Calculated properties

InGaS2 (space group P-6m2), +1.5% biaxial strain in the (0001) plane by optB88-vdW → volume 25.2 Å³/atom
RuNbN2 (space group P3m1, #156), at p = 6 GPa by DFT-PBE → lattice constant a 3.254 Å, lattice constant c 5.354 Å, density 7.506 g/cm³, mean distance to the nearest neighbour 1.975 Å